Calculated properties

PBEsol ΔSCF on r2SCAN geometries gives the Ti_Hf–N_O complex in monoclinic HfO₂ (charge +3, on the O site with 3 Hf at 2.04 to 2.14 Å, atom: O with 1 N at 1.46 Å, 1 Ti at 1.97 Å and 2 Hf at 2.40 to 2.75 Å, 1.5 Å from the defect) (remark: such values missed their lab check) an O 1s binding energy shift with respect to the corresponding site in the pristine bulk of 2.86 eV and an O 1s XPS chemical shift vs. the mean of all oxygen sites in the defect-free crystal of 2.62 eV. LAK ΔSCF on r2SCAN geometries predicts that an O atom (of a hydroxyl; neighbours In at 2.14 Å (which has 6 O), In at 2.25 Å (6 O), In at 2.30 Å (6 O); H at 0.989 Å; 0.99 Å from the defect) at interstitial H (charge +1; as a hydroxyl; nearest metals In at 2.4 Å, In at 2.6 Å, In at 2.7 Å, In at 2.8 Å and In at 3.1 Å) in amorphous multicomponent oxide with In, Ga and Zn cations in a mole ratio of 10:1:1 (remark: a learned potential made the glass; without the cell's charged background, about 0.2 eV higher per unit of positive charge) has an oxygen 1s core-level binding energy minus its mean value in the film without defects of 2.03 eV. r2SCAN ΔSCF on HSE06 geometries predicts that an O atom (bonded to 1 H at 0.96 Å, 2 Zn at 2.10 to 2.14 Å and 1 In at 2.28 Å; bonded to the added H; 2.5 Å into the amorphous InGaZn4O7 from the interface) at an O vacancy with added 2 H (charge +4; 1.0 Å into the amorphous InGaZn4O7 from the interface) in a stack of bilayer of a-HfO₂ on top of a-InGaZn₄O₇ (remark: atoms' shifts narrowly missed their lab check; one small model of the interface; includes a wider rearrangement of the stack; the passivant doesn't stay bonded at the defect) has a defect-induced shift in the O 1s binding energy of the same atom of 2.68 eV. LAK ΔSCF on r2SCAN geometries predicts that an O atom (of a hydroxyl; neighbours In at 2.09 Å (which has 5 O), In at 2.14 Å (6 O), In at 2.55 Å (6 O); H at 0.992 Å; 0.99 Å from the defect) at interstitial H (charge +1; as a hydroxyl; nearest metals In at 2.5 Å, In at 2.5 Å, In at 2.8 Å, In at 3.0 Å and In at 3.1 Å) in indium gallium oxide (amorphous, 2 In per 1 Ga) (remark: a learned potential made the glass; without the cell's charged background, about 0.2 eV higher per unit of positive charge) has an oxygen 1s core-level binding energy minus its mean value in the film without defects of 1.69 eV.